DFT results

1. Cs6Au2OCl2 in C2/m, 197Au Mössbauer spectrum: r2SCAN+rVV10 ΔEQ(Au) -0.28 mm/s, electric field gradient Vzz at Au -2.50 ×10²¹ V/m², asymmetry parameter of the electric field gradient at Au 0.64
2. Li2Hg2IrO6 in C2/m: r2SCAN meta-GGA size of the Hg NMR quadrupolar coupling CQ 618 MHz, max. NQR freq. (Hg) 310 MHz, electric field gradient Vzz at Ir 28.2 ×10²¹ V/m², asymmetry parameter of the electric field gradient at Ir 0.34, size of the Ir NMR quadrupolar coupling CQ 557 MHz, max. NQR freq. (Ir) 284 MHz
3. HfRuRhSn in I-4m2: r2SCAN meta-GGA ρλ figure of merit along the worst transport axis 154 ×10⁻¹⁶ Ω m²
4. cristobalite-type BAsO4, B self-interstitial: r2SCAN with HSE06 band edges (remark: further charges may be stable) charge-state transition level (3+/1+) referenced to the VBM 1.84 eV, charge-state transition level (3+/1+) under the CBM 5.02 eV, charge-state transition level (1+/0) referenced to the VBM 4.59 eV, charge-state transition level (1+/0) under the CBM 2.27 eV, charge-state transition level (0/1-) referenced to the VBM 5.01 eV, charge-state transition level (0/1-) under the CBM 1.85 eV
5. TiSi2O6 in C2/c, Ti-site Mn, under the most favorable growth conditions for the defect: r2SCAN with HSE06 band edges (remark: further charges may be stable) E_form at the VBM (q = 0) 0.77 eV
6. La8CoNi2Rh in P2/m: r2SCAN meta-GGA size of the Ni NMR quadrupolar coupling CQ 31.4 MHz, max. NQR freq. (Ni) 16.7 MHz, electric field gradient Vzz at Rh 10.9 ×10²¹ V/m², asymmetry parameter of the electric field gradient at Rh 0.80
7. Sc2IrGa in P4/mmm: r2SCAN meta-GGA electric field gradient Vzz at Ir 4.59 ×10²¹ V/m², asymmetry parameter of the electric field gradient at Ir 0.00
8. Sr7Zr(BO3)6 in R-3, Zr-site Nb, under the most favorable growth conditions for the defect: r2SCAN with HSE06 band edges E_form at the VBM (q = +1) -3.01 eV, E_form at the VBM (q = 0) 0.53 eV, E_form at the VBM (q = -1) 4.97 eV, E_form at the VBM (q = -2) 10.24 eV
9. Li8Ta2O9 in P-1, Ta-site W, 2i site, fractional coordinates 0.24, 0.13, 0.64, growth regime where this defect forms most readily: r2SCAN with HSE06 band edges defect formation energy at mid-gap -0.67 eV
10. La2Ni3IrGe4 in P-4m2: r2SCAN meta-GGA size of the Ir NMR quadrupolar coupling CQ 144 MHz, max. NQR freq. (Ir) 71.8 MHz
11. IrMoSe4 in P1: r2SCAN+rVV10 mean Bader atomic volume of iridium 16.2 Å^3, mean Bader atomic volume of molybdenum 13.3 Å^3, mean Bader atomic volume of selenium 24.8 Å^3
12. Sr5Ge2N6 in C2/c: r2SCAN + SOC Seebeck coefficient S of the undoped material in its most conductive direction at 900 K -1026 μV/K, intrinsic Seebeck coefficient along the second most conductive axis at 900 K -805 μV/K, intrinsic thermopower along the third most conductive direction at 900 K -829 μV/K
13. Y2CrCoSi2C in Cm: r2SCAN + SOC magneto-crystalline anisotropy energy density K_MCA 0.058 MJ/m³, MAE 0.040 meV per magnetic atom
14. Ti3Sb in Pm-3m: r2SCAN meta-GGA (remark: The state that began with all its spins parallel has moments of quite other sizes, and lies 14 meV per spin above this order in r2SCAN, which is far less than in the model. So its spins don't follow the model, and none of these values can be relied on) paramagnetic Curie temperature θp -91 K
15. MgB2C2 in Cmce, interstitial C: HSE06 hybrid DFT charge-state transition level (1+/0) referenced to the VBM 0.20 eV, charge-state transition level (1+/0) under the CBM 1.69 eV, charge-state transition level (0/1-) referenced to the VBM 0.59 eV, charge-state transition level (0/1-) under the CBM 1.31 eV, charge-state transition level (1-/2-) referenced to the VBM 1.03 eV, charge-state transition level (1-/2-) under the CBM 0.86 eV
16. V7Co in I4/mmm: r2SCAN meta-GGA hydrostatic bulk modulus 189 GPa
17. Na5Hf2F13 in C2/m, Na on the Hf site, under the most favorable growth conditions for the defect: r2SCAN with HSE06 band edges defect formation energy at mid-gap 0.86 eV
18. VMnGa2 in P4/mmm: r2SCAN + SOC Mn orbital magnetic moment (spin quantization axis along c) 0.016 Bohr magnetons, orbital moment of Mn for a-axis magnetisation 0.012 Bohr magnetons
19. MnNi14Ge in P4/mmm: r2SCAN + SOC Mn orbital magnetic moment (spin quantization axis along c) 0.014 Bohr magnetons, orbital moment of Mn for a-axis magnetisation 0.016 Bohr magnetons
20. Sr3N in P63/mcm: r2SCAN+rVV10 magnetization M 0.0 μ_B/atom
21. Cmcm ScGe2(010) on P-43m Cu3TaS4(100): r2SCAN+rVV10 (remark: this method failed a lab check: work of separation) ideal work of separation 1.09 J m⁻²
22. Cu4Zr7S16 in R3m, Nb on Zr's site, site 9b at 0.16 0.84 0.39: DD-RSH-CAM charge-state transition level (1+/0) referenced to the VBM 0.86 eV, charge-state transition level (1+/0) under the CBM 0.46 eV, charge-state transition level (0/1-) referenced to the VBM 1.28 eV, charge-state transition level (0/1-) under the CBM 0.05 eV
23. MnSbO2At in P21/m: r2SCAN + SOC Mn orbital magnetic moment (spin quantization axis along [4 1 −1]) 0.033 Bohr magnetons, At orbital magnetic moment (spin quantization axis along [4 1 −1]) 0.008 Bohr magnetons, Mn orbital moment for magnetization along [−0.07 1 0.04] 0.031 Bohr magnetons, At orbital moment for magnetization along [−0.07 1 0.04] 0.010 Bohr magnetons
24. Ag2TaV2S6 in P-1: r2SCAN meta-GGA paramagnetic Curie temperature θp -43 K
25. CuCdCl4·4H2O in P-1: r2SCAN+rVV10 rms vibrational amplitude of Cl in the a direction at 298 K 0.137 Å, b-axis RMS displacement of Cl at 298 K 0.158 Å, 298 K rms displacement ⟨u_c²⟩^(1/2) of chlorine atoms 0.135 Å
26. ScPt7Si2 in I4/mmm: r2SCAN meta-GGA electric field gradient Vzz at Si 0.38 ×10²¹ V/m²
27. ZnSeF in C2: r2SCAN meta-GGA rms vibrational amplitude of F in the a direction at 298 K 0.179 Å, b-axis RMS displacement of F at 298 K 0.150 Å, 298 K rms displacement ⟨u_c²⟩^(1/2) of fluorine atoms 0.160 Å
28. Rb2BaOs2O7 in I4/mmm, 189Os Mössbauer spectrum: r2SCAN meta-GGA osmium nuclear quadrupole coupling e²Qq -12.67 mm/s, electric field gradient Vzz at Os -17.8 ×10²¹ V/m², asymmetry parameter of the electric field gradient at Os 0.00
29. CoNi2InC in P4/mmm: r2SCAN + SOC In orbital magnetic moment (spin quantization axis along c) -0.003 Bohr magnetons, C orbital magnetic moment (spin quantization axis along c) -0.004 Bohr magnetons, orbital moment of Co for a-axis magnetisation 0.026 Bohr magnetons, orbital moment of In for a-axis magnetisation -0.001 Bohr magnetons
30. Ta4OTe9I4 in C2/c: r2SCAN+rVV10 shifted to the HSE06 gap threshold energy for direct absorption of 10 per micrometer 2.10 eV
31. LaIrSn3 in Pmn21: r2SCAN meta-GGA size of the Ir NMR quadrupolar coupling CQ 154 MHz, max. NQR freq. (Ir) 84.4 MHz
32. ScSnSe3 in Cmc21, electron carriers: HSE06 + SOC Seebeck coefficient (1e+18 cm⁻³ doping, 600 K) 4 μV/K, Seebeck coefficient (1e+19 cm⁻³ doping, 600 K) 4 μV/K